Simulation summary

DFT (PBEsol) gives LaNa2Se4Y [P2/m] a reciprocal of the direction-averaged inverse hole effective mass of 0.542 m0, a Hill-averaged shear modulus GH of 23.60 GPa, a Young's modulus (Voigt–Reuss–Hill average) of 58.83 GPa, a VRH Poisson's ratio of 0.247 and a longitudinal acoustic velocity (polycrystalline average) of 3.885 km/s. HSE06+D3 gives InSe [C2/m] (-1% biaxial strain in the (100) plane) (remark: doubtful) a reciprocal of the direction-averaged inverse hole effective mass of 0.337 m0. As measured, unstrained InSe (γ, R3m) has a hole mass of 0.17 m_e (along c, photoluminescence). r2SCAN+D3(BJ) gives Bi2Cd3Cl8S2 [C2/m] a reciprocal of the direction-averaged inverse hole effective mass of 1.799 m0. DFT (r2SCAN) predicts that AuCaGeNaS4 [C2] (-3% biaxial strain in the (010) plane) has a reciprocal of the direction-averaged inverse hole effective mass of 0.850 m0, a ΔE vs. the undeformed cell of 11.45 meV atom⁻¹ and a mean in-plane stress (negative in compression) of -2.649 GPa. MS2 gives BiGaSeO6 [P312] (on the lattice of BiGaTeO6) a reciprocal of the direction-averaged inverse hole effective mass of 0.561 m0. GLLB-SC gives Cd3F6S2Si [P-3m1] a reciprocal of the direction-averaged inverse hole effective mass of 1.863 m0. PBEsol+D3(BJ) gives CaH6LuNa [P-6] (+0.8% biaxial strain in the (11-20) plane) (remark: doubtful) a reciprocal of the direction-averaged inverse hole effective mass of 1.281 m0. AM05 gives cesium hexafluoroiodate(V) [R-3m] (remark: doubtful) a reciprocal of the direction-averaged inverse hole effective mass of 5.518 m0. rev-vdW-DF2 predicts that HfMg2N4Zr [P2/m] has a reciprocal of the direction-averaged inverse hole effective mass of 0.489 m0. DFT (r2SCAN) predicts that In2O4Yb [C2/m] (+1.5% shear strain between [0001] and [1-100]) (remark: 4f levels left out) has a reciprocal of the direction-averaged inverse hole effective mass of 1.677 m0, a ΔE vs. the undeformed cell of 0.348 meV atom⁻¹ and a tangential stress of 0.509 GPa. rev-vdW-DF2 predicts that C16H11BrO [P21/c] has a reciprocal of the direction-averaged inverse hole effective mass of 4.964 m0. LDA+SOC predicts that Ca2CsKP2 [P4mm] has a reciprocal of the direction-averaged inverse hole effective mass of 0.638 m0, a Hill-averaged shear modulus GH of 9.16 GPa, a Young's modulus (Voigt–Reuss–Hill average) of 24.77 GPa, a C11 of 54.53 GPa and a C12 of 8.63 GPa.